DFT results

Mo(110) (clean surface), reaction Hf(MeCp)2Me2 → Hf(MeCp)Me2* + MeCp* (Hf(MeCp)2Me2 = dimethylbis(methylcyclopentadienyl)hafnium), in-plane cell area 1.12 nm² | rev-vdW-DF2//r2SCAN+rVV10 (remark: not checked against measurements) | E(adsorbed products) − E(separated reactants), with the surface annealed -2.94 eV
a-Ta2O5 (4.7 OH/nm²) bearing O-Mo(PhEt)(PhEt·H)* formed by O-H* + Mo(PhEt)2 → O-Mo(PhEt)(PhEt·H)*, reaction Mo(PhEt)(PhEt·H)* + H2 → MoH(PhEt)(PhEt·H)* + H* (with that H on an atom that held the fragment), in-plane cell area 1.27 nm² | r2SCAN+rVV10 (remark: one patch of a glass that a learned potential made; the precursor's own reaction is doubtful; the reference surface isn't in its lowest form; the slab has a lower form; the surface rearranged as it relaxed) | Bader partial charge on the reacting O atom in the transition-state structure -1.27 e | Bader partial charge on the reacting Mo atom in the transition-state structure 1.40 e
amorphous Al2O3 with 7.2 OH per nm², carrying the product of O-H* + RuCpEt(CO)2 → O-RuEt(CO)2* + CpH, reaction RuEt(CO)2* + H2 → RuH(CO)2* + C2H6, in-plane cell area 1.11 nm² | ωB97M-V//r2SCAN+rVV10 (remark: not checked against measurements; one patch of a glass that a learned potential made; the precursor's own reaction is doubtful; the slab has a lower form) | energy change of reaction from isolated reactants to adsorbed products -0.76 eV | reaction energy from the separated reactants to the separated products -0.69 eV | byproduct desorption energy, E_des 0.07 eV
amorphous MoO3 with 4.1 OH per nm² (a model of molybdenum's native oxide), carrying the product of Ru(dmbd)(CO)3 → Ru(dmbd)(CO)2* + CO, reaction Ru(dmbd)(CO)2* + H2 → Ru(dmbd)(CO)2(H2) (which leaves the surface), 1.46 nm² cell | HSE06-D3(BJ)//r2SCAN+rVV10 (remark: not checked against measurements; one patch of a glass that a learned potential made; the precursor's own reaction is doubtful) | reaction energy from the separated reactants to the separated products 1.12 eV
amorphous HfO2 surface with an OH density of 6.7 nm⁻², reaction O-H* + Hf(NEtMe)4 → O-Hf(NEtMe)3* + HNEtMe (Hf(NEtMe)4 = tetrakis(ethylmethylamido)hafnium) at a full inhibitor layer of bis(dimethylamino)dimethylsilane (bound by SiMe2(NMe2)2 + H* → SiC4H12N* + C2H7N; 1.7 per nm²), 1.19 nm² slab cell, gas phase at 10 Pa | transition-state theory on rev-vdW-DF2//r2SCAN+rVV10 (remark: not checked against measurements; a surface atom is drawn up, over an unknown barrier; an unconfirmed saddle; one patch of a glass that a learned potential made; with estimated vibrations) | log10 of the first-order rate constant for reaction of the adsorbed species, in s⁻¹, at 250 °C -6.4 | log10 of the rate constant of the reverse reaction in s⁻¹ at 250 °C 3.7 | log10 γ (γ = reaction probability per collision) at 250 °C -19.8
W(110) (clean surface), reaction MoCp2H2 → C10H11Mo* + H* (by C-H scission; MoCp2H2 = bis(cyclopentadienyl)dihydridomolybdenum) at a full inhibitor layer of aniline (bound by aniline → C6H6N* + ½ H2; 2.7 per nm²), 1.48 nm² slab cell, gas phase at 10 Pa | transition-state theory on optB88-vdW//r2SCAN+rVV10 (remark: not checked against measurements; an unconfirmed saddle; the inhibitors move aside, over an unknown barrier; with estimated vibrations) | log10 of the first-order rate constant for reaction of the adsorbed species, in s⁻¹, at 250 °C -0.6
β-Si3N4(0001) with 6.0 Si-H and 6.0 NH per nm², reaction Ru(dmbd)(CO)3 → Ru(dmbd)(CO)2* + CO (Ru(dmbd)(CO)3 = tricarbonyl(2,3-dimethylbutadiene)ruthenium), 1.50 nm² cell | r2SCAN+rVV10 (remark: this method missed its lab check on barriers) | Ea from the adsorbed state 2.40 eV | transition-state level, with the zero of energy at the separated reactants 1.77 eV
bare TiN(100) slab, reaction [C4H9S]* + Y(MeCp)3 → MeCp* + [C4H9S]Y(MeCp)2 (Y(MeCp)3 = tris(methylcyclopentadienyl)yttrium) at a full inhibitor layer of butanethiol (bound by BuSH → C4H9S* + ½ H2; 5.6 per nm²), less one molecule per cell,, in-plane cell area 1.78 nm² | rev-vdW-DF2//r2SCAN+rVV10 (remark: not checked against measurements; from a constrained structure, not a true saddle; its electronic state is in doubt; the reference layer relaxed to a lower form) | Ea from the adsorbed state 4.64 eV
pristine C54-TiSi2(001), (2,4-dimethylpentadienyl)(ethylcyclopentadienyl)ruthenium adsorbed, in-plane cell area 1.57 nm² | transition-state theory on r2SCAN+rVV10 (remark: not checked against measurements; the adsorbed molecule has a nearly broken bond; the slab has a lower form) | Arrhenius activation energy Ea,des for desorption of the intact molecule, T = 250 °C 2.90 eV | log10 of the prefactor of molecular desorption in s⁻¹ at 250 °C 19.0 | log10 k_des (k_des in s⁻¹) for desorption of the intact molecule at 150 °C -15.5 | log10 k_des (k_des in s⁻¹) for desorption of the intact molecule at 250 °C -8.9 | log10 k_des (k_des in s⁻¹) for desorption of the intact molecule at 350 °C -4.4 | log10 k_des (k_des in s⁻¹) for desorption of the intact molecule at 450 °C -1.2
bare Cu(111), reaction Hf(OiPr)4 → C12H27HfO4* + H* (by C-H scission; Hf(OiPr)4 = tetraisopropoxohafnium) at a full inhibitor layer of aniline (bound by aniline → C6H6N* + ½ H2; 5.4 per nm²), 1.48 nm² cell, gas at 10 Pa | transition-state theory on optB88-vdW//r2SCAN+rVV10 (remark: not checked against measurements; a higher saddle may lie on the way; a surface atom is drawn up, over an unknown barrier; an unconfirmed saddle; the inhibitors move aside, over an unknown barrier; with estimated vibrations) | log10 of the first-order rate constant for reaction of the adsorbed species, in s⁻¹, at 250 °C -8.7 | log10 of the rate constant of the reverse reaction in s⁻¹ at 250 °C 9.1 | log10 γ (γ = reaction probability per collision) at 250 °C -19.1
hydroxylated m-ZrO2(-111) with 4.5 × 10¹⁴ bridging OH/cm², MoCl5 adsorbed on a full inhibitor layer of trimethoxy(propyl)silane (bound by Si(nPr)(OMe)3 + H* → SiC5H13O2* + CH4O; 2.3 per nm²), less one molecule per cell,, 1.33 nm² slab cell, gas phase at 10 Pa | transition-state theory on optB88-vdW//r2SCAN+rVV10 (remark: not checked against measurements; with estimated vibrations) | log10(θ) at adsorption-desorption equilibrium for the intact molecule, 400 °C, reactions ignored -2.7
Cu2O(100) with 5.6 bridging OH/nm² (model of native copper oxide), reaction O-H* + MoO2(acac)2 → O-MoO2(acac)* + Hacac (MoO2(acac)2 = bis(acetylacetonato)dioxomolybdenum), in-plane cell area 1.43 nm² | HSE06-D3(BJ)//r2SCAN+rVV10 (remark: not checked against measurements; a structure isn't fully relaxed) | energy change of reaction from isolated reactants to adsorbed products -1.01 eV | byproduct desorption energy, E_des 0.07 eV
Ta(110) (clean surface), inhibitor layer of aniline (bound by aniline → C6H6N* + ½ H2), in-plane cell area 1.23 nm² | r2SCAN+rVV10 (remark: this method missed its lab check on layers' densities and losses) | reaction energy per added molecule from 0 to 0.8 per nm² -4.14 eV
amorphous SiO2 with 4.1 OH per nm², reaction O-H* + Ru(tmm)(CO)3 → O-Ru(CO)3(tmm·H)* (Ru(tmm)(CO)3 = tricarbonyl(trimethylenemethane)ruthenium) at a full inhibitor layer of (dimethylamino)dimethyl(3,3,3-trifluoropropyl)silane (bound by SiMe2(C2H4CF3)(NMe2) + H* → SiC5H10F3* + C2H7N; 2.1 per nm²), less one molecule per cell,, 1.45 nm² cell, gas at 10 Pa | transition-state theory on rev-vdW-DF2//r2SCAN+rVV10 (remark: not checked against measurements; one patch of a glass that a learned potential made; the slab has a lower form; with estimated vibrations) | Ea(from adsorbed state, 250 °C) in the Arrhenius rate law 1.22 eV | log10 of the first-order rate constant for reaction of the adsorbed species, in s⁻¹, at 250 °C 0.4 | log10 of the rate constant of the reverse reaction in s⁻¹ at 250 °C 2.7 | log10 of the one-way (forward) rate per site in s⁻¹ at 250 °C, with no reverse reaction -8.4
Co native oxide surface model: wurtzite CoO(0001), 5.7 OH/nm², all bridging, reaction O-H* + Ru(EtCp)2 → O-Ru(EtCp)* + EtCpH (Ru(EtCp)2 = bis(ethylcyclopentadienyl)ruthenium) at a full inhibitor layer of (dimethylamino)trimethylsilane (bound by SiMe3(NMe2) + H* → SiC3H9* + C2H7N; 2.8 per nm²), in-plane cell area 1.40 nm² | HSE06-D3(BJ)//r2SCAN+rVV10 (remark: not checked against measurements; from a constrained structure, not a true saddle) | transition-state level, with the zero of energy at the separated reactants 5.51 eV | Ea from the adsorbed state 6.16 eV | change in transition-state energy due to the inhibitor (inhibited − uninhibited, most favorable site on each) 4.34 eV
bare Ru(0001), reaction [C4H7O]* + HfCp2Me2 → Me* + [C4H7O]Hf(C5H5)2Me* (HfCp2Me2 = bis(cyclopentadienyl)dimethylhafnium) at a full inhibitor layer of butanal (bound by butanal → C4H7O* + ½ H2; 3.8 per nm²), less one molecule per cell,, 1.57 nm² cell | rev-vdW-DF2//r2SCAN+rVV10 (remark: not checked against measurements; from a constrained structure, not a true saddle) | transition-state level, with the zero of energy at the separated reactants -0.52 eV | Ea from the adsorbed state 0.26 eV
Rh(111) (clean surface), reaction [C4H9S]* + HfCl4 → Cl* + [C4H9S]HfCl3 at a full inhibitor layer of butanethiol (bound by BuSH → C4H9S* + ½ H2; 7.0 per nm²), less one molecule per cell,, 0.99 nm² slab cell, gas phase at 10 Pa | transition-state theory on r2SCAN+rVV10 (remark: not checked against measurements; a higher saddle may lie on the way; from a constrained structure, not a true saddle; r2SCAN+rVV10's magnetism here may be an artefact; the reference layer relaxed to a lower form; the separated products may be too high; with estimated vibrations) | log10(r_net / s⁻¹) per site at 150 °C, competing reactions neglected -28.1 | log10(r_net / s⁻¹) per site at 250 °C, competing reactions neglected -22.8 | log10(r_net / s⁻¹) per site at 350 °C, competing reactions neglected -19.2
Si0.5Ge0.5(100) with OH on each dimer's Si and H on its Ge, on alternate sides of the row, reaction Ge-H* + Hf(NMe2)4 → Ge-Hf(NMe2)3* + HNMe2 (Hf(NMe2)4 = tetrakis(dimethylamido)hafnium), in-plane cell area 1.22 nm² | r2SCAN+rVV10 (remark: one random arrangement of the alloy) | Hf–Ge bond length of the newly formed bond in the product 2.76 Å
bare Co(0001), tetrakis(ethylmethylamido)hafnium adsorbed, 1.47 nm² cell | transition-state theory on r2SCAN+rVV10 | Arrhenius activation energy Ea,des for desorption of the intact molecule, T = 250 °C 2.52 eV | log10 of the prefactor of molecular desorption in s⁻¹ at 250 °C 23.5 | log10 k_des (k_des in s⁻¹) for desorption of the intact molecule at 150 °C -6.5 | log10 k_des (k_des in s⁻¹) for desorption of the intact molecule at 250 °C -0.8 | log10 k_des (k_des in s⁻¹) for desorption of the intact molecule at 350 °C 3.1 | log10 k_des (k_des in s⁻¹) for desorption of the intact molecule at 450 °C 5.9
bare Co(0001) versus amorphous SiO2 with 4.1 OH per nm², initial uptake of (1,3-cyclohexadiene)(p-cymene)ruthenium with no inhibitor, precursor at 10 Pa | transition-state theory on r2SCAN+rVV10 (no better than guessing on published processes) (remark: this method missed its lab check on sticking probabilities; first steps on ideal surfaces, not a film's selectivity; one patch of a glass that a learned potential made; the limits are for a further step that takes 1 s or no time; the slab has a lower form; this approach missed its lab check on selectivity; uptake on SiO2 may be too low) | minimum log10 ratio of the uptake rate on Co(0001) to that on SiO2 at 150 °C 1.2 | minimum log10 ratio of the uptake rate on Co(0001) to that on SiO2 at 250 °C 1.9 | minimum log10 ratio of the uptake rate on Co(0001) to that on SiO2 at 350 °C 2.0 | upper limit of log10 of the uptake rate on Co(0001) over that on SiO2 at 150 °C 7.0 | upper limit of log10 of the uptake rate on Co(0001) over that on SiO2 at 250 °C 9.2 | upper limit of log10 of the uptake rate on Co(0001) over that on SiO2 at 350 °C 10.3